Calculated properties

BaAg2F8 in I-4 was studied in r²SCAN + SOC, where its magnitude of the valence-band spin splitting equals 31 meV, its coefficient α of the SOC-induced valence-band spin splitting equals 0.12 eV Å and its conduction-electron spin splitting equals 3 meV. the palladium chromium selenide Pd$_{2}$CrSe$_{2}$ in Ibam was studied in DFT (r2SCAN), where its Pd 4d electron count per atom (filled states) equals 9.2, its Pd 4d-band center vs. E$_{F}$ (occupied states) equals -2.58 eV, its Cr 3d electron count per atom (filled states) equals 5.0, its Cr 3d-band center vs. E$_{F}$ (occupied states) equals -2.16 eV, its Se 4p electron count per atom (filled states) equals 4.4 and its Se 4p-band center vs. E$_{F}$ (occupied states) equals -4.23 eV.